DFT results

ordered Ge0.75Si0.25 [P-4m2, No. 115] was studied in DFT-LDA, where its ΔH_f equals 0.0 eV per atom. ordered Sc0.5Al0.5N [R-3m, No. 166] was studied in DFT (PBE) (remark: without LO-TO splitting), where its ω_max(Γ) equals 667 cm⁻¹. tetragonal lead titanate (+2.4% uniaxial strain along [001]) was studied in DFT (PBEsol) (remark: doubtful: it relaxed to a cell whose proportions differ from the given one's by over 8%), where its total energy per atom referenced to zero strain equals 0.232 meV per atom and its σ_uniaxial (tensile > 0) equals 0.265 GPa. TiTaAl6 [C2/m] (-2% biaxial strain in the (001) plane) was studied in PET-OMat-S (machine-learned potential), where its volume equals 15 A^3/atom. Within DFT (PBE), Ti2Ge2TeO [P4mm] is found to have a ΔH_f of -0.7 eV per atom. Within PBE+U, Ba4HfV3O12 [Cmmm, No. 65] is found to have a net magnetization of 0.1 μB/atom. When unstrained HgTe (F-43m) is measured, the density is 8.08 g/cm³ (single crystal, 298 K). Within DFT (PBEsol), mercury telluride (HgTe) [F-43m, No. 216] (+2.4% uniaxial strain along [001]) is found to have a crystallographic density D_x of 7.839 g/cm^3, an avg. NN distance r_NN of 2.827 angstrom, a shortest center-to-vertex distance in the Hg coordination polyhedron of 2.827 angstrom, a longest center-to-vertex distance in the Hg coordination polyhedron of 2.827 angstrom and a mean transverse normal strain of -0.977 %. Within PBE+U, Tb2VFeO6 [P21/c, No. 14] is found to have a ΔH_f of -3.1 eV per atom.